First-principles data

TiMoC2 (space group P63/mmc), spin-orbit: if heavy | r2SCAN | r2SCAN resistivity of a square wire of width 8 nm at room temperature, including any spin-orbit correction: 81.7 μΩ cm
LuS2(001) slab (space group C2/m) | r2SCAN+rVV10 | valence band maximum below the vacuum level: 6.32 eV
Cs2Te2S (space group Cc), spin polarisation off | r2SCAN+rVV10 | enthalpy of formation: -0.96 eV per atom
AcBiO4 (space group Cmc21) | HSE06 | calculated energy band gap: 2.26 eV